First-principles data

We ran DFT (r2SCAN) on LaMg8 [I4/mmm] and found that its Mg–Mg nearest-neighbor distance is 3.04 angstrom and its La–Mg nearest-neighbor distance is 3.29 angstrom.

When V3W13 [Amm2] is calculated with DFT (r2SCAN), the reflectance (λ = 450 nm) is 52 %, the reflectance (λ = 550 nm) is 54 %, the reflectance (λ = 633 nm) is 58 % and the reflectance (λ = 650 nm) is 59 %.

When In3PaBr7 [Cm] is calculated with r²SCAN+rVV10, the convex hull distance ΔE_hull is 43 meV/atom, the cohesive energy is 3.43 eV/atom, the crystallographic density D_x is 4.92 g/cm³ and the formation energy per atom including spin-orbit coupling is -1.133 eV/atom.

When half-Heusler ScNiSb [F-43m] is calculated with DFT (r2SCAN), the mean atomic volume is 18.7 Å³ per atom.

We ran r²SCAN+rVV10 on Au3Sn2Sb2 [C2/m] and found that its elastic constant C11 is 111 GPa, its elastic constant C12 is 60.5 GPa, its elastic constant C13 is 69.2 GPa, its elastic constant C22 is 121 GPa, its elastic constant C23 is 70.0 GPa and its elastic constant C33 is 103 GPa.

We ran DFT (r2SCAN) on Ca2Cu5Au12 [R-3m] and found that its avg. Bader charge (Ca) is 1.52 e, its avg. Bader charge (Cu) is 0.29 e and its avg. Bader charge (Au) is -0.38 e.

When CsDyS2 [R-3m] is calculated with r²SCAN+rVV10 shifted to the HSE06 gap, the refractive index for 589 nm light polarised normal to the c axis is 2.29 and the refractive index at 589 nm for light polarized along c is 2.23.

When ordered K0.5Na0.5Br [R-3m] is calculated with r²SCAN+rVV10 shifted to the HSE06 gap, the absorption threshold for vertical transitions at α = 1 μm⁻¹ is 5.54 eV, the computed blueshift of the absorption onset from the bandgap is 0.01 eV, the absorption threshold for vertical transitions at α = 10 μm⁻¹ is 6.28 eV, the 589 nm absorption coefficient due to k-conserving transitions is 0.00 per μm and the theoretical maximum power conversion efficiency of a 0.5 μm thick solar cell from direct absorption is 0.0 %.

When Ca2Ta2O7 (calcium pyrotantalate) [Cmc2_1] is calculated with DFT (r2SCAN), the effective hole mass parallel to a is 1.2 mₑ and the hole effective mass along the c axis is 5.7 mₑ.

When K2Mo2O5(C2O4)2·2H2O [P2_1/c] is calculated with r²SCAN+U+rVV10, the number of 3p electrons per potassium atom in filled states is 6.0, the VBM-referenced center of mass of the occupied K 3p partial DOS is -10.62 eV, the number of 4d electrons per molybdenum atom in filled states is 3.4, the VBM-referenced center of mass of the occupied Mo 4d partial DOS is -3.91 eV, the number of 1s electrons per hydrogen atom in filled states is 0.4 and the VBM-referenced center of mass of the occupied H 1s partial DOS is -7.09 eV.

When Na3LuCl6 [R-3] is calculated with r²SCAN+rVV10, the formation energy is -2.33 eV/atom.

We ran r²SCAN+rVV10 on Tl2AgAsCl6 [I4/m] and found that its As NQCC (absolute value) is 1.91 MHz and its highest ν_NQR(As) is 0.953 MHz.